{"compound": "In6Ga6TeS2Se9", "space_group": "P31m", "method": "r2SCAN+D3(BJ)", "remark": "doubtful: it includes the strain energy of another functional's geometry", "energy of mixing from In2Ga2SSe3 and In2Ga2TeSe3 in the P3m1 structure [meV/atom]": -5.316}